DFT results

At the r2SCAN meta-GGA level, β-AgGaO2 (applied [001]–[010] shear of +5.4%) shows an onset of strong absorption (10 per μm) of 3.236 eV, a reflectance at 589 nm of 13.23 %, a refractive index at 589 nm of 2.104, an extinction coefficient at 589 nm of 0.251, a refractive index at 193 nm of 1.948 and an extinction coefficient at 193 nm of 0.704.